When Ti4CuSe8 (space group No. 164) is calculated with PBEsol, the mean atomic volume is 19.6 A^3/atom. When Sc3SiTe2 (space group No. 12) is calculated with r2SCAN+rVV10, the mean atomic volume is 23.6 A^3/atom. We ran r2SCAN on NiSrNaH6 (space group No. 216) and found that its mean atomic volume is 10.5 A^3/atom. We ran r2SCAN on W3V (space group No. 225) and found that its mean atomic volume is 15.2 A^3/atom.